{"compound": "FeSi-type ruthenium monosilicide", "space_group": "P2_13", "system": "-3% biaxial strain in the (111) plane", "method": "DFT-PBEsol", "volume per atom [Å3/atom]": 12.4}
{"compound": "TaMoNiAl", "space_group": "F-43m", "method": "DFT (LDA)", "volume per atom [Å3/atom]": 14.2}
{"compound": "HfSSe", "space_group": "P2_1/m", "method": "DFT-HSE06", "computed band gap [eV]": 1.43}
{"compound": "AgCuTlInS4", "space_group": "I-4", "method": "DFT (LDA)", "volume per atom [Å3/atom]": 22.3}
{"compound": "MgCd2S3", "space_group": "Immm", "system": "+1.5% shear strain between [010] and [001]", "method": "DD-r2SCANH", "computed E_g^dir [eV]": 1.965}
{"compound": "Sn7S2SeTe4", "space_group": "R3m", "method": "DFT-r2SCAN", "remark": "doubtful: the gap is so narrow that the bands may be inverted", "direction-averaged hole mass m_h (harmonic mean) [m₀]": 1.146}
{"compound": "HfRh2Co", "space_group": "P4/mmm", "method": "MACE-MPA-0 (machine-learned potential)", "volume per atom [Å3/atom]": 14.7}
{"compound": "Sc2O2ClBr", "space_group": "P4mm", "method": "DFT-HSE06", "computed band gap [eV]": 4.98}
{"compound": "Ba6MgZnSe8", "space_group": "R32", "method": "r2SCAN+rVV10", "conduction-band effective mass [m₀]": 0.82}
{"compound": "MgTlBiCl6", "space_group": "P312", "system": "+1.2% biaxial strain in the (11-20) plane", "method": "DFT-r2SCAN", "lowest zone-centre optic mode frequency (negative when imaginary) [cm-1]": 29.19, "average ε_∞": 3.239, "long-wavelength refractive index n_∞ averaged over polarisation directions": 1.800}
{"compound": "BeZnTe2", "space_group": "P-4m2", "method": "DFT-r2SCAN", "volume per atom [Å3/atom]": 25.5}
{"compound": "Fr2Rb2Ag4Te3Se", "space_group": "Cm", "method": "PET-MAD-S 1.6+D3(BJ) (machine-learned potential)", "shear sound speed (polycrystalline) [km s⁻¹]": 1.488, "θ_D from the mean sound velocity [K]": 151.5}